At the r2SCAN+rVV10 with HSE06 band edges level, a cubic RbF(100)/monoclinic Bi2In4S9(100) junction shows a valence-band offset (RbF minus Bi2In4S9) of -2.93 eV and a conduction-band offset (RbF minus Bi2In4S9) of 2.51 eV.
According to r2SCAN+rVV10 with HSE06 band edges, a trigonal SiO2(10-10)/rhombohedral BiAlO3(11-20) junction has a valence-band offset (SiO2 minus BiAlO3) of -1.59 eV and a conduction-band offset (SiO2 minus BiAlO3) of 2.60 eV.
At the r2SCAN+rVV10 with HSE06 band edges level, P-3m1 SnS2(0001) on F-43m AlP(110) shows a valence-band offset (SnS2 minus AlP) of -0.637 eV and a conduction-band offset (SnS2 minus AlP) of -0.619 eV.
According to r2SCAN+rVV10 with HSE06 band edges, a cubic MgAl2O4(100)/tetragonal HfO2(001) junction has a valence-band offset (MgAl2O4 minus HfO2) of -1.01 eV and a conduction-band offset (MgAl2O4 minus HfO2) of -0.0423 eV.
According to r2SCAN+rVV10 with HSE06 band edges, a trigonal CaO2H2(0001)/trigonal ZrS2(0001) junction has a valence-band offset (CaO2H2 minus ZrS2) of 0.482 eV and a conduction-band offset (CaO2H2 minus ZrS2) of 4.95 eV.
At the r2SCAN+rVV10 with HSE06 band edges level, a hexagonal AlN(0001)A/orthorhombic CaSc2O4(100) junction, fit 2 shows a valence-band offset (AlN minus CaSc2O4) of 0.303 eV and a conduction-band offset (AlN minus CaSc2O4) of 0.751 eV.
At the r2SCAN+rVV10 with HSE06 band edges level, a c-BN(110)/tetragonal Bi2O2Se(112) junction shows a valence-band offset (BN minus Bi2O2Se) of -1.96 eV and a conduction-band offset (BN minus Bi2O2Se) of 2.88 eV.
At the r2SCAN+rVV10 with HSE06 band edges level, a rhombohedral Al2O3(0001)/trigonal SrMg2N2(0001) junction shows a valence-band offset (Al2O3 minus SrMg2N2) of -4.54 eV and a conduction-band offset (Al2O3 minus SrMg2N2) of 0.714 eV.
At the r2SCAN+rVV10 with HSE06 band edges level, a rock-salt MgO(100)/rhombohedral Cs2O(10-14) junction, fit 3 shows a valence-band offset (MgO minus Cs2O) of -1.10 eV and a conduction-band offset (MgO minus Cs2O) of 3.32 eV.
According to r2SCAN+rVV10 with HSE06 band edges, a cubic CrN(100)/orthorhombic BaSiO3(001) junction has a valence-band offset (CrN minus BaSiO3) of 3.18 eV and a conduction-band offset (CrN minus BaSiO3) of -1.66 eV.
At the r2SCAN+rVV10 with HSE06 band edges level, Fm-3m RbBr(100) on I4/mmm Ba2ZrS4(001) shows a valence-band offset (RbBr minus Ba2ZrS4) of -2.25 eV and a conduction-band offset (RbBr minus Ba2ZrS4) of 1.75 eV.
According to r2SCAN+rVV10 with HSE06 band edges, a hexagonal WSe2(0001)/hexagonal CuScO2(10-10) junction has a valence-band offset (WSe2 minus CuScO2) of 0.631 eV and a conduction-band offset (WSe2 minus CuScO2) of -1.61 eV.